First-principles data

Within DFT (PBEsol), a neutral Ge vacancy (site 2 of 3) in SnGe3Si8 in P3m1 (36-atom cell) (remark: doubtful) is found to have a total magnetic moment per cell of 0.191 μ_B and a maximum site-projected spin moment of 0.015 μ_B.
Substitutional In on the Si site (In_Si) in Ge1 Mg2 O6 Si1 in R3, rhombohedral (sublattice concentration 1/4) was studied in PBE+D3(BJ), where its total magnetic moment per cell equals 1 μ_B and its maximum site-projected spin moment equals 0.091 μ_B.
Substitutional Fe on the Ni site (Fe_Ni) in ilmenite-type nickel titanate (Fe doping level: 12.5%) was studied in LDA+U (remark: not the ground state), where its total magnetic moment per cell equals 18 μ_B and its maximum site-projected spin moment equals 3.342 μ_B.
Within HSEsol, a neutral Hg-on-S antisite defect (Hg_S) in ordered HgS0.5Se0.5 in P-4m2, tetragonal (simulation box of 32 atoms) is found to have a total magnetic moment per cell of 0.000 μ_B and a maximum site-projected spin moment of 0.000 μ_B.
Within DFT (PBEsol), substitutional Al on the Ge site (Al_Ge) in scheelite-type hafnium germanate (Al doping level: 25%) is found to have a total magnetic moment per cell of 0.994 μ_B and a maximum site-projected spin moment of 0.074 μ_B.
Within DFT (PBEsol), V substituting for Zr (site 1 of 2) in HfZr3O8 in Immm (1 in 6) is found to have a total magnetic moment per cell of 1 μ_B and a maximum site-projected spin moment of 0.985 μ_B.
Neutral Cu at an interstitial site (Cu_i) in Al1 Ga2 P3 in P3m1, trigonal (simulation box of 24 atoms) was studied in DFT (PBEsol) (remark: doubtful), where its total magnetic moment per cell equals 0.181 μ_B and its maximum site-projected spin moment equals 0.013 μ_B.
Within PBE+D3, a neutral Zn vacancy (site 2 of 3) in Mg3Zn3Se5O in R3 (24-atom cell) (remark: doubtful) is found to have a total magnetic moment per cell of 0.265 μ_B and a maximum site-projected spin moment of 0.097 μ_B.